DFT results

Formula & Symmetry & Case & Theory & e²Qq/h of ¹¹⁵In [MHz] & N↑ − N↓ in the atom's Voronoi cell [electrons] \\
\hline
bixbyite In2O3 & Ia-3 & N on O's site next to Si on In's site, charge +3, spin 1/2, on the In site with 6 O at a mean 2.19 Å, about C1 symmetry, nucleus: In with 6 O at 2.12 to 2.31 Å, 3.21 Å from the atom with the most spin & r2SCAN on HSE06 geometries & 165 & 0.009 \\
InGaZnO4 (indium gallium zinc oxide) & P2/m & tin–zinc complex (Sn_In–Zn_Ga), Ga and Zn ordered in rows, charge +1, spin 1/2, on the In site with 6 O at a mean 2.19 Å, about Cs symmetry, nucleus: In with 6 O at 2.15 to 2.25 Å, 3.14 Å from the atom with the most spin & r2SCAN on HSE06 geometries & 184 & -0.002 \\